DFT results

Calculations on substitutional Pd on the Al site (PdAl) in w-aluminium nitride (charge +2, spin 1/2, about Cs symmetry, nucleus: Al with 4 N at 1.86 to 1.90 Å, 3.21 Å from the atom with the most spin, mean of 2 alike) with PBEsol on HSE06 geometries (remark: the isotropic part lacks core polarization) yield an isotropic ²⁷Al hyperfine coupling a of 1.65 MHz and an axial ²⁷Al hyperfine coupling b (A∥ = a + 2b) of 1.73 MHz.
Calculations on the ligand transfer F* + BCl3 → Cl* + BFCl2, which hands Cl to a top La atom (originally bonded to 9 F; already with 1 Cl in place of as many F) on LaF$_{3}$(0001) (1.33 nm² cell) with r2SCAN+rVV10 (remark: not checked against measurements) yield an adsorption energy before reaction (negative if bound) of -1.27 eV.
With r2SCAN+rVV10, we obtain for t-ZrO$_{2}$:Ho (P42/nmc) with 12.5% Ho on the cation sublattice and 3.12% charge-compensating V_O on the O sublattice (stress-free, one quasi-random Zr28Ho4O62 cell) (remark: not checked against measurements) a mean optical permittivity of 4.97.
With rev-vdW-DF2, we obtain for the band of the skeletal bend at CH bonded to two C and three Mo (the highest in wavenumber of 5 such; one mode per cell) at the reacting site after the step Pt(MeCp)Me3 → Pt(MeCp)Me2* + Me* on bare Mo(110) (1.1 nm² cell) (remark: not checked against measurements; other bonds also changed, which the equation doesn't show; the product may have lower forms) an infrared intensity (per cell, field normal to the surface) of 0.3 km/mol.
Calculations on Al on Ti's site next to interstitial H in tetragonal SrTiO3 (space group I4/mcm) (charge 0, atom: O with 1 H at 0.97 Å, 1 Al at 1.95 Å, 1 Ti at 2.23 Å and 4 Sr at 2.65 to 3.00 Å, 1.0 Å from the defect) with HSE06 ΔSCF on r2SCAN geometries (remark: such values missed their lab check) yield a core-level O 1s binding-energy shift (relative to the same site in the perfect crystal) of 2.19 eV and a core-level O 1s binding-energy shift (relative to the mean over O's sites in the perfect crystal) of 2.20 eV.
Calculations on the reaction O-GaMe2* + iPrOH → O-GaMe(OiPr)* + CH4 (co-reactant's ligand exchange; following O-H* + GaMe3 → O-GaMe2* + CH4; the grafted Ga is bonded to one O and one OH of the surface) on α-cristobalite SiO2(101) with 4.9 single silanols per nm² (1.63 nm² cell) with r2SCAN+rVV10 (remark: not checked against measurements) yield an adsorption energy before reaction (negative if bound) of -1.04 eV, a reaction energy (from the separated reactants to the separated products) of -0.98 eV, a reaction energy (from the separated reactants to the separated products, at the best site found) of -1.30 eV, a reaction energy (from the separated reactants to the adsorbed products, before desorption) of -0.94 eV and a desorption energy of the gaseous product of -0.04 eV.
Calculations on Mg+Ta co-substituted GaN in the zinc blende structure (cation site fractions: Mg 8.33%, Ta 4.17%) (stress-free, one quasi-random Ga42Mg4Ta2N48 cell) with HSE06 on r2SCAN+rVV10 geometries (remark: not checked against measurements) yield a highest filled level relative to the wurtzite phase's (aligned at the anions) of 0.37 eV and a lowest empty level relative to the wurtzite phase's (aligned at the anions) of -0.26 eV.
With r2SCAN, we obtain for Sr+Ti co-substituted GaN in the zinc blende structure (cation site fractions: Sr 25%, Ti 25%) (stress-free, one quasi-random Ga24Sr12Ti12N48 cell) (remark: not checked against measurements) an energy relative to the wurtzite phase of 132.3 meV per formula unit.
Calculations on the gas-phase ligand exchange NiCp(NO) + Al(CH3)3 → Ni(CH3)(NO) + Al(CH3)2Cp with PBE0-D3(BJ)//ωB97X-D3(BJ) (remark: not checked against measurements; spin-contaminated) yield a transition-state enthalpy at 298 K (relative to the separated reactants, singlet path, step 1 of 2) of -0.3 kJ/mol.
With r2SCAN, we obtain for an interstitial He atom (He$_{i}$) in zirconium(III) nitride (space group Fm-3m) (most stable site, He next to 4 N and 4 Zr) a vibrational energy ħω of He in the fixed host (lowest of three modes) of 89 meV, a vibrational energy ħω of He in the fixed host (middle of three modes) of 89 meV and a vibrational energy ħω of He in the fixed host (highest of three modes) of 89 meV.
Calculations on an F atom (bonded to C, and to Mg of the surface; F-C 1.44 Å, F-surface Mg 2.22 Å; one of 2 alike) of intact adsorbed hexafluorobutadiene on clean MgO(100) slab (coverage 0.71 per nm²) with HSE06 ΔSCF on r2SCAN+rVV10 geometries (remark: its lab check passed, but had no case like this; at best metastable, as a reacted form is lower) yield a core-level F 1s binding energy (from the vacuum level of the adsorbate-free surface, calibrated to one measured line) of 691.03 eV.
Calculations on a Zn atom (neighbours O at 1.92, 1.95 and 1.97 Å; H at 1.81 Å; nearest metal Zn at 3.06 Å; 1.81 Å from the defect) at interstitial H (charge -1; as H on metal; nearest metals Zn at 1.8 Å, In at 1.9 Å, Zn at 2.3 Å, Zn at 2.9 Å and In at 3.5 Å) in amorphous In-Zn oxide (In:Zn = 2:1) with LAK ΔSCF on r2SCAN geometries (remark: not checked against measurements; a learned potential made the glass; usually not the lowest form at this charge; without the cell's charged background, about 0.2 eV higher per unit of positive charge) yield a core-level Zn 2p binding-energy shift (relative to its element's mean in the defect-free film) of 0.31 eV.
Calculations on the reaction Zr(NH2)2* + 2 F* → Zr vacancy + ZrF2(NH2)2(g) at a top Zr atom (originally bonded to 6 F; already out on the surface, 6.4 Å from its lattice site) on F-covered monoclinic ZrO$_{2}$(-111), 18.0 F atoms/nm² (in a rebuilt form of the surface, 1.33 nm² cell) with rev-vdW-DF2//r2SCAN+rVV10 (remark: not checked against measurements; a state may be metastable; includes a rearrangement of the surface; the surface has many rebuilt forms, and lower ones may exist; the surface is metastable, as it has a lower form) yield a desorption energy of the etch product of 2.46 eV.
With PBEsol ΔSCF on HSE06 geometries, we obtain for an O atom (bonded to 1 Zr at 2.05 Å, 2 Hf at 2.08 to 2.20 Å and 1 La at 2.73 Å; bonded to the added La; 2.8 Å into the orthorhombic Hf0.5Zr0.5O2 from the interface) at an O vacancy with 2 La in place of Zr and Hf beside it (charge 0; 0.8 Å into the orthorhombic Hf0.5Zr0.5O2 from the interface) in a stack of o-Hf$_{0.5}$Zr$_{0.5}$O$_{2}$(100)/a-SiO$_{2}$ heterostructure (remark: atoms' shifts narrowly missed their lab check; one small model of the interface; the alloy is an ordered stand-in) a core-level O 1s binding-energy shift (relative to the mean line inside the orthorhombic Hf0.5Zr0.5O2 without the defect) of -0.18 eV, an initial-state part of the O 1s shift (relative to the mean line inside the orthorhombic Hf0.5Zr0.5O2 without the defect) of -0.23 eV and a final-state (screening) part of the O 1s shift (relative to the mean line inside the orthorhombic Hf0.5Zr0.5O2 without the defect) of 0.05 eV.
Calculations on a Hf atom (in a molecule with no bond to the surface; bonded to 3 N and 5 C) of intact adsorbed HfCp(NMe2)3 on β-Si$_{3}$N$_{4}$(0001) (6.0 NH$_{2}$/nm², 6.0 NH/nm²) (coverage 0.67 per nm²) with PBEsol ΔSCF on r2SCAN+rVV10 geometries (remark: not checked against measurements; less sure for a transition metal in a compound) yield a core-level Hf 4f7/2 binding-energy shift (relative to Hf bonded to 3 N and 5 C in gaseous HfCp(NMe2)3) of -0.72 eV.
With r2SCAN on HSE06 geometries, we obtain for the Mg–B complex (MgSi–BC) in 4H-carborundum (4H polytype, charge 0, spin 1/2, on the hexagonal site of Si and the quasi-cubic site of C, about C1 symmetry, nucleus: Si with 4 C at 1.86 to 1.89 Å, 1.86 Å from the atom with the most spin, the lower in isotropic coupling's size of 2 such) (remark: this charge is never the stable one) a net spin on the atom (in its Voronoi cell) of 0.000 electrons.